r2SCAN+U gives Na3LiNp2O6 [C2/m] a volume of 14 Å³ per atom.
DFT (r2SCAN) predicts that Na2TlIn6 [R-3m] has a volume of 27 Å³ per atom.
DFT (r2SCAN) gives ordered Zr0.5Ti0.5CuGe2 [P4mm] a volume of 16 Å³ per atom.
DFT (r2SCAN) gives Sc3CBi [Cmmm] a volume of 20 Å³ per atom.